Simulation summary

NbFeSb half-Heusler, Zr at the Nb position (Zr_Nb), 1/8 substitution
functional: GGA-PBE
remark: doubtful
total magnetization of the cell: 0.407 Bohr magnetons
largest single-site spin moment (m_max): 0.074 Bohr magnetons

alpha-quartz SiO₂, neutral Si-site vacancy (V_Si), calculated in a cell of 27 atoms
functional: GGA-PBEsol
total magnetization of the cell: 4 Bohr magnetons
largest single-site spin moment (m_max): 0.830 Bohr magnetons

α-Ge₃N₄, C at the N position (C_N) (site 2 of 4), 1/16 substitution
functional: GGA-PBE
remark: doubtful
total magnetization of the cell: 1 Bohr magnetons

LuAlO3 (space group R3c), Cd substituting for Al, 25% Cd
functional: DFT-LDA
total magnetization of the cell: 0.996 Bohr magnetons
largest single-site spin moment (m_max): 0.081 Bohr magnetons